## zinc-blende GaP (F4̄3m, No. 216), pair made of a Zn atom occupying a Ga lattice site and an interstitial H atom, charge -1, spin 1/2, about Cs symmetry, nucleus: P with 4 Ga at 2.36 to 2.38 Å, 2.38 Å from the atom with the most spin
PBEsol on HSE06 geometries results
remark: this charge is never the stable one; the isotropic part lacks core polarization; in a test radical the isotropic part was over 25% off the all-electron value
isotropic component of the phosphorus-31 hyperfine tensor: 114 MHz
b(³¹P) (A∥ = a + 2b): 13.4 MHz

## ZB InP, pair made of a P vacancy defect and an interstitial H atom, charge +1, spin 1/2, about Cs symmetry, nucleus: P with 4 In at 2.56 Å, 6.54 Å from the atom with the most spin
PBEsol on HSE06 geometries results
remark: this charge is never the stable one; the isotropic part lacks core polarization; in a test radical the isotropic part was over 25% off the all-electron value
isotropic component of the phosphorus-31 hyperfine tensor: 34.8 MHz
b(³¹P) (A∥ = a + 2b): 4.59 MHz